First-principles data

When a bilayer of GaSe-type Ga2SSe (Se-Ga-Ga-S from the bottom) on ZrS2 sliding from AbC AbbA to AbC BccB stacking (stacking listed bottom to top, anions in uppercase, layers strained to a common in-plane lattice constant) is calculated with optB86b-vdW (remark: not checked against measurements; sensitive to the choice of valence shells), the interlayer binding energy (in AbC AbbA stacking) is 21.06 meV/Å², the sliding barrier (out of AbC AbbA stacking) is 22.27 meV per unit cell, the sliding barrier per area (out of AbC AbbA stacking) is 1.910 meV/Å², the sliding barrier (out of AbC BccB stacking) is 6.16 meV per unit cell and the peak interlayer shear stress (out of AbC AbbA stacking) is 392 MPa.

We ran LDA on a MoSi2N4 homobilayer, layers parallel, sliding from AbBcBbA BcCaCcB into AbBcBbA CaAbAaC stacking (biaxial strain of -2%, stacking sequence read from the bottom up, capital letters denote anions) (remark: not checked against measurements; the LDA lacks long-range dispersion) and found that its interlayer binding energy is 8.54 meV/Å².

When a 5-layer stack of BN in Ab Bc Ab Ca Ab stacking (site letters run upward through the stack, cations lowercase and anions uppercase) is calculated with optB86b-vdW (remark: not checked against measurements; this method probably binds layers somewhat too strongly), the interlayer binding energy (per interface) is 25.54 meV/Å².

When AbA/BcB/AbA/BaB-stacked 4L MoS2 (site letters run upward through the stack, cations lowercase and anions uppercase) is calculated with optB86b-vdW (remark: not checked against measurements; this method probably binds layers somewhat too strongly), the interlayer binding energy (per interface) is 25.26 meV/Å².